Mn6Ni16Si7 (space group #225) by r²SCAN+DMFT at 600 K with a fixed double counting => resistivity's change with a tenth of the assumed scattering rate 5 %, paramagnet's power factor at 600 K by DMFT 0.1 μW/(cm K²), paramagnet's electronic thermal conductivity at 600 K by DMFT 10.6 W/(m K)
CeMo2O8 (space group P-3m1) by r²SCAN+D4 => volume 15.5 Å³/atom
ZrPtGa (space group #190) by DFT (r2SCAN) => magnetic moment 0.00 μB/atom
RbAlP (space group #12) by r²SCAN+rVV10 => density 3.13 g/cm³, energy above competing phases 54 meV/atom, cohesive energy 3.30 eV/atom